Simulation summary

1. hexagonal MnNiP [P-62m], under biaxial strain of -0.8% in the (11-20) plane: DFT-PBEsol lattice constant a 5.758 Å, lattice constant c 3.377 Å, density 7.373 g/cm³, mean distance to the nearest neighbour 2.228 Å, shortest distance from Mn to its first shell of neighbours 2.304 Å, longest distance from Mn to its first shell of neighbours 2.646 Å